{"compound": "Cu", "space_group": "Fm-3m", "system": "Cl-N pair (Cl on Cu's site and interstitial N), 108-site supercell, 2.69 Å apart, sharing no host neighbours, N beside 5 Cu", "method": "r²SCAN", "change in the relaxation volume on pairing [Å³]": 1.3, "largest displacement of a host atom [Å]": 0.27, "Bader charge of Cl [e]": -0.60, "shortest Cl-Cu distance [Å]": 2.28, "displacement of Cl off the lattice site [Å]": 0.70, "Bader charge of N [e]": -1.13}
{"compound": "cubic Al", "space_group": "Fm-3m, cubic", "system": "substitutional Cu-Ti pair (both on Al sites), 108-site cell, d_pair = 4.85 Å, site-to-site distance 4.88 Å, 2 host neighbors in common", "method": "r²SCAN", "change in the relaxation volume on pairing [Å³]": 0.4, "largest displacement of a host atom [Å]": 0.05, "Bader charge of Cu [e]": -0.85, "shortest Cu-Al distance [Å]": 2.77, "displacement of Cu off the lattice site [Å]": 0.02, "Bader charge of Ti [e]": 0.92}